Computed values

hexagonal VB2 by r2SCAN (remark: not checked against measurements) -> V d-orbital share of the PDOS at EF 90 %, B p contribution to the projected density of states at the Fermi level 10 %
pristine Cu(111), reaction [C2F3O2]* + Hf(NMe2)4 → NMe2* + [C2F3O2]Hf(NMe2)3* (Hf(NMe2)4 = tetrakis(dimethylamido)hafnium) at a full inhibitor layer of CF3COOH (bound by CF3COOH → C2O2F3* + ½ H2; 6.1 per nm²), 1.48 nm² cell, gas at 10 Pa by transition-state theory on optB88-vdW//r²SCAN+rVV10 (remark: not checked against measurements; a lower path may exist; from a constrained structure, not a true saddle; the adsorbed precursor is ionized, so this holds only at about one per cell; with estimated vibrations) -> log10 of the first-order rate constant for reaction of the adsorbed species, in s⁻¹, at 250 °C -39.9
4H-SiC, Ti interstitial defect (Ti_{i}), 4H polytype, charge +3, spin 1/2, about Cs symmetry, nucleus: C with 4 Si at 1.91 to 2.13 Å and 1 Ti at 1.96 Å, 1.96 Å from the atom with the most spin by HSE06 -> A(¹³C) principal value (smallest in magnitude) -0.32 MHz, intermediate-magnitude principal value of the ¹³C hyperfine tensor -3.98 MHz, principal ¹³C hyperfine coupling constant of largest magnitude -8.46 MHz, core contribution to A_iso(¹³C) -1.04 MHz
the aqueous cleavage of the Si-N bond of Si(NH2)F2-NH2 (a cluster model of silicon nitride) by F⁻, 3 further explicit waters, etchant at 1 mol/L, associative path by LC-ωPBE-D3(BJ)/SMD//B3LYP-D4 (remark: this method missed its lab check) -> Gibbs energy of the seventh transition state relative to the separated reactants (Si-N breaks, 25 °C) 10.8 kJ/mol, G(product complex) − G(separated reactants) at 25 °C -56.9 kJ mol⁻¹
gallium zinc oxide (amorphous, 1 Ga per 1 Zn), Zn atom (bonded to 4 O; 3.23 Å from the defect) at an O vacancy holding one H (charge +1; as H on metal; the missing O was bonded to 3 Ga; nearest metals Ga at 1.7 Å, Ga at 2.0 Å, Ga at 2.7 Å, Zn at 3.2 Å and Zn at 3.2 Å) by HSE06 on r²SCAN geometries (remark: such values missed their lab check; a learned potential made the glass) -> zinc-67 quadrupolar coupling C_Q -27.8 MHz
isolated Cu adatom on one Ta layer pseudomorphic with Mo(110) by transition-state theory on r²SCAN+rVV10 (remark: not checked against measurements; the added element's arrangement is assumed) -> single-path hopping rate in the most favorable direction at 25 °C 1.7e+07 s⁻¹, single-path hopping rate in the most favorable direction at 100 °C 1.6e+08 s⁻¹, single-path hopping rate in the most favorable direction at 250 °C 2.1e+09 s⁻¹, single-path hopping rate in the most favorable direction at 400 °C 8.6e+09 s⁻¹
loss of one F atom from adsorbed SiF3I to the surface, forming SiF2I* and F*, on Si-terminated MoSi2(112) in the tetragonal phase by optB88-vdW//rev-vdW-DF2 (remark: not checked against measurements) -> reaction energy with each species adsorbed separately -1.10 eV
CH3N(CH2)CHCHN(CH2)CH3* ⟶ CH3N(CH2)CHCN(CH2)CH3* + H* at the Ni-terminated (100) facet of δ-phase Ni2Si (lattice constants b < a < c) by rev-vdW-DF2 (remark: this method missed its lab check) -> activation energy (Ea) relative to the adsorbed reactant state 1.31 eV